DFT results

hexagonal Nb4CN3 [P-6m2] by r2SCAN -> bulk modulus B_0 317 GPa
triclinic Ba2Ca5AgW8O32 [P1] by r2SCAN+U+rVV10 -> bulk modulus B_0 81 GPa
rhombohedral lanthanum ferrite by r2SCAN+U -> calculated smallest direct band-gap energy E_g,dir 2.76 eV
CuPt-ordered GaAlAs2(11-20) slab by r2SCAN -> valence band maximum below the vacuum level 5.4 eV
orthorhombic magnesium germanium nitride, interstitial F by the study of a defect (r2SCAN, against HSE06's band edges, with one trapped carrier's self-interaction removed) -> energy of formation of the defect with the Fermi energy at the gap centre, in the growth limit that favours it 4.29 eV, E_f(F_i) at E_F = E_VBM + E_g/2 with μ_F at its elemental value -1.05 eV
hexagonal MoRu3 [P6_3/mmc] by r2SCAN -> formation enthalpy -0.1 eV/atom
orthorhombic TiRhAs [Pnma] by r2SCAN -> formation enthalpy -1.0 eV/atom
rhombohedral Cs3Ag3Sb2(0001) slab [R-3m] by r2SCAN+rVV10 -> surface energy 0.3 J m⁻²